DFT results

- CoNi3Si4 in R3, +2% uniaxial strain along [0001], other dimensions held: LDA calculated band-gap energy 0.00 eV
- Ge₃SSeTe in P3m1, -2.25% biaxial strain in the (11-20) plane, other dimensions held: HSE06@PBE calculated E$_{g}$ (direct) 0.729 eV